First-principles data

Compound, Space group, System, Functional, SOC-corrected Abbe value
lead magnesium niobate, P3̄m1, "gap: HSE06, wavelength: 589, thickness: 500", "an independent-particle absorption spectrum with spin-orbit coupling (PBE, with HSE06's shift)", 14.7